SbVS4 (P-6m2), spins ferromagnetic by PBE+D3(BJ) => net magnetization 0.14 Bohr magnetons per atom
lanthanum titanium iron oxide La2TiFeO6 (No. 225) by vdW-DF-cx => net magnetization 0.40 Bohr magnetons per atom
vanadium silicide VSi (No. 216) by PBEsol => net magnetization 0.28 Bohr magnetons per atom
VSSe, sheet, +1% biaxial strain in its plane by LDA => net magnetization 0.00 Bohr magnetons per atom